Calculated properties

interstitial O near the interface of Hf0.5Zr0.5O2/SiO2 on Si(001), 2.8 Å into the amorphous Hf0.5Zr0.5O2 from interface 2, the first interface of SiO2 with Hf0.5Zr0.5O2, bonded to 2 Hf + 1 Zr at charge -2, Fermi level at the VBM of Si, against O2 molecules / DFT (r2SCAN) (remark: one site in one model; the defect moves or rebonds away from this site; not checked against measurements) / defect formation energy in charge state -2 -3.13 eV
[Hf(OH)₄(H₂O)₂](aq) + C₇H₆O₃(aq) = [Hf(C₇H₄O₃)(OH)₂(H₂O)₃](aq) + H₂O, ligand, in any protonation state: salicylate / PBE0-D3(BJ)/SMD//B3LYP-D4 with 12 explicit outer waters (remark: not checked against measurements, and ωB97M-V/SMD's mean absolute error on binding constants is 2.5 log units) / log Keq at 25 °C 4.7
thermal ALD of MoSi2 on Si-terminated hexagonal MoSi2(10-11) from Mo((CH3)3CN)2(N(CH3)2)2, then SiCl4, then H2, doses: 10 Pa for 2 s then 100 Pa for 10 s then 100 Pa for 10 s, with 5 s purges / a mean-field microkinetic model on optB88-vdW//rev-vdW-DF2 (worse than guessing on published processes) (remark: this model missed its lab check; growth from the precursor alone may be false; the model has no sink for the precursor's carbon, so any that stays limits growth; some by-products' volatility is assumed; saturation is unsure, as dense layers rebuild the surface; no growth of MoSi2, with solid Si3N4 favoured; that may be false, as this functional puts deposition too far uphill) / net number of Mo atoms deposited per unit area per cycle at 100 °C 0.00 atoms/nm² / net number of Si atoms deposited per unit area per cycle at 100 °C 0.00 atoms/nm² / net number of Mo atoms deposited per unit area per cycle at 400 °C 0.00 atoms/nm² / net number of Si atoms deposited per unit area per cycle at 400 °C 0.00 atoms/nm²
ligand redistribution TiF₄(g) + In(CH₃)₃(g) → Ti(CH₃)F₃(g) + In(CH₃)₂F(g) / CCSD(T)//ωB97X-D3(BJ) (remark: not checked against measurements) / enthalpy change of the reaction at 298 K 65.9 kJ/mol
amorphous In-Ga-Zn oxide (In:Ga:Zn = 1:2:1), O atom (bonded to 3 In; to 3 In and 1 Zn without the defect; 3.47 Å from the defect) at an O vacancy holding two H (charge +2; as one H on metal and a hydroxyl; the missing O was bonded to 2 Ga and 1 Zn; nearest metals Ga at 1.7 Å, Zn at 2.1 Å, Ga at 2.9 Å, Ga at 3.1 Å and Zn at 3.3 Å) / DFT (r2SCAN) (remark: such values missed their lab check; a learned potential made the glass; includes a lasting rearrangement of the glass) / nuclear quadrupole coupling constant C_Q of ¹⁷O 3.86 MHz / EFG asymmetry parameter η 0.44
Sn(C₂H₅)Cl···Al(C₂H₅)₂Cl product complex formed by gas-phase ligand exchange between SnCl₂ and Al(C₂H₅)₃, singlet state / PW6B95-D3(BJ)//ωB97X-D3(BJ) (remark: not checked against measurements) / enthalpy change from the free reactants at 298 K -149.2 kJ/mol
F-43m BP containing 6.7×10²⁰ cm⁻³ of C_P defects (1.56% of P sites), ordered doping, neutral -43m-symmetry centers, lattice parameters constrained to those of the undoped r2SCAN crystal / DFT (r2SCAN) (remark: not checked against measurements) / average bond length around C 1.721 Å / off-centre displacement of carbon 0.00 Å / average first-shell distance around the replaced atom in the undoped lattice 1.964 Å
ZnO (wurtzite), Na content 8.33% and Y content 8.33% of cation sites, stress-free, single Zn₄₀Na₄Y₄O₄₈ special quasirandom structure, collective polarization reversal through the hexagonal-BN-like intermediate / r²SCAN+rVV10 / anion switching displacement relative to the cations (mean) 1.112 Å / path-averaged Z* per anion -2.01 e
ferroelectric lithium tantalate (R3c, rhombohedral), Au interstitial (Auᵢ) / r²SCAN with HSE06 band edges (remark: a further charge may be stable; a lower state may be missing) / lowest stable charge state q 0.00 e
α-cristobalite SiO₂(101) surface with 4.9 single silanol groups per nm², band of the bend of OH bonded to Si (mixed with the Si-O stretch of OH bonded to Si; motion of the slab's own bonds; 4 modes per cell) at the reacting site before the step O-H* + MoOCl4 → O-MoOCl3* + HCl, computational cell 1.6 nm² in area / rev-vdW-DF2 (remark: not checked against measurements) / surface-normal component of the infrared intensity per cell 44 km/mol
SiF3 adsorbed on Si-terminated IrSi(011) (axes b < a < c) precovered with 5.1 Cl per nm², 1.57 nm² cell / optB88-vdW//rev-vdW-DF2 (remark: the same calculation in rev-vdW-DF2 missed its lab check on clean surfaces) / ΔEf (vs. HF(g), SiH₄(g), H₂(g)) -4.69 eV / adsorption energy relative to that on the clean surface (positive = destabilized) 0.54 eV
the aqueous equilibrium [Hg(C2H3N3)(H2O)5]²⁺ + C2H3N3 ⇌ [Hg(C2H3N3)2(H2O)3]²⁺ + 2 H2O, ligand, in any protonation state: 1,2,4-triazole / r²SCAN-D4/SMD//B3LYP-D4 with 12 explicit outer waters (remark: the same calculation in ωB97M-V/SMD missed its lab check; the method's mean absolute error on like measurements is 2.9 log units) / lg K for complex formation at 25 °C 5.2
methylated silica glass (SiCOH) with three Si atoms per methyl group (simulation cell Si₃₀C₁₀O₅₅H₃₀), reaction Si-CH3 + CH3OH → Si-OCH3 + CH4 of one molecule with one Si-CH3 bond, representative scissile bond of 1.84 Å, attacked Si center bearing 3 O and 1 C, departing C bearing 3 H and 1 Si, angled 109°, 111° and 112° from that bond / rev-vdW-DF2 on r²SCAN+rVV10 geometries (remark: barely checked against measurements; the glass is a bond-switching model; probably about 0.2 eV too low, to judge by coupled cluster on molecules) / saddle-point energy (isolated molecule + pristine glass taken as zero) 1.54 eV / reaction barrier measured from the molecule's most stable state beside the bond 1.85 eV
hydroxylated monoclinic HfO₂(1̄11) surface bearing 2.3 terminal OH and 2.3 bridging OH per nm², reaction O-H* + ZrI4 → O-ZrI3* + HI (first ligand exchange), simulation box cross-sectional area: 1.31 nm2 / r²SCAN+rVV10 (remark: includes a rearrangement of the surface; other bonds change too; that state lies past the path's highest saddle) / ZPE correction to the pre-reaction adsorption energy 0.02 eV
amorphous mixed oxide of indium, gallium and zinc in the atomic proportions 3:1:2, In atom (bonded to 6 O; 3.78 Å from the defect) at an O vacancy holding one H (charge +1; as H on metal; the missing O was bonded to 1 In and 2 Zn; nearest metals Zn at 1.9 Å, Zn at 2.0 Å, In at 2.1 Å, In at 3.3 Å and Ga at 3.4 Å) / DFT (r2SCAN) (remark: not checked against measurements; a learned potential made the glass; without the cell's charged background, about 0.2 eV higher per unit of positive charge; with the core hole its sign may differ) / initial-state In 1s binding energy relative to the average for indium in the defect-free film 0.10 eV / initial-state contribution to the In 1s binding energy shift, referenced to the same atom with no defect present 0.03 eV
reaction Ir(EtCp)(chd)* → Ir(EtCp)* + chd* on Ir(211), chd: 1,3-cyclohexadiene / RPBE//rev-vdW-DF2 (remark: an adsorbate's ring lies on the surface, and has nearly left its metal; no saddle was found on the path) / E_max(proposed path) − E(adsorbed reactant) 0.61 eV